Simulation summary

Al$_2$SiZr(100) surface [I4/mmm], film thickness 5.7 Å
functional: r²SCAN
remark: doubtful
density of states within about 0.2 eV of the Fermi level: 0.501 states/eV per atom

Cd$_2$HgSe$_6$Zn$_3$ [Cm]
functional: r²SCAN
lattice constant a: 15.46 Å
lattice constant b: 4.150 Å
lattice constant c: 10.00 Å